AgSbH6 (I4/mmm, No. 139) was studied in DFT-PBEsol, where its DOS within ~0.4 eV of E_F equals 0.128 states/eV per atom.

intermetallic HfPd2In (P4/mmm, No. 123) (+1.6% biaxial strain in (001), no Poisson relaxation) was studied in MS-B86bl, where its DOS within ~0.2 eV of E_F equals 0.493 states/eV per atom, its average v_F equals 4.168 10⁵ m/s, its strain energy equals 8.039 meV/atom and its average in-plane stress (tensile positive) equals 4.398 GPa.

chalcopyrite InLiS2 was studied in PET-OMat-S (machine-learned potential), where its B_0 equals 37 GPa.

Zn2OCl2 (Fddd, No. 70) (ε = +1.5% along [001], all other strain components zero) was studied in MACE-MPA-0+D3(BJ) (machine-learned potential), where its strain energy equals 1.600 meV/atom and its uniaxial normal stress (compression negative) equals 1.982 GPa.

the hafnium tantalum tin selenide HfTaSnSe6 (Cm, No. 8) (pressurized to 3 GPa) was studied in r²SCAN+D3(BJ), where its volume equals 23.0 Å^3/atom.

Within DFT-PBEsol, Hf3Ge2 (P4/mbm) (-2.4% biaxial strain in the (001) plane) is found to have a volume of 17.9 Å^3/atom.

Pt4P2O9 (Pnma, No. 62) was studied in vdW-DF (remark: doubtful: it includes the strain energy of another functional's geometry), where its E_f equals -0.91 eV/atom.

Within DFT-PBEsol, intermetallic ZrCoNi6 (P4/mmm, No. 123) is found to have a DOS within ~0.2 eV of E_F of 1.228 states/eV per atom, a near-E_F spin polarization of -70.12 %, a polycrystalline shear modulus in the Voigt-Reuss-Hill approximation of 84.70 GPa, a Young's modulus (Voigt–Reuss–Hill average) of 223.3 GPa, a C11 of 321.8 GPa and a C12 of 117.6 GPa.